{"formula": "amorphous oxide of In and Ga in the atomic ratio 1:2", "case": "O atom (neighbours Ga at 1.93 Å (which has 4 O), In at 2.17 Å (5 O), In at 2.25 Å (5 O), In at 2.37 Å (6 O)), sample 4, generated by quenching, no defect introduced, smeared by 1 eV, energy axis anchored to the peak position measured for ZnO", "xc": "r2SCAN with half a core hole", "remark": "not checked against measurements; a learned potential made the glass", "σ_peak (O K-edge absorption, 1st of 2 peaks) [Mb]": 1.42, "O K-edge absorption cross section at the 2nd of 2 peaks [Mb]": 1.17}
{"formula": "atomic N adsorbed on α-cristobalite SiO2(101) with 4.9 Si-H per nm²", "case": "coverage 0.61 per nm²", "xc": "r2SCAN+rVV10", "remark": "at best metastable, as a reacted form is lower in r2SCAN+rVV10; a bond of the surface opens", "shortest N(adsorbate)-Si(surface) bond length [Å]": 1.77, "shortest N(adsorbate)-O(surface) bond length [Å]": 1.40}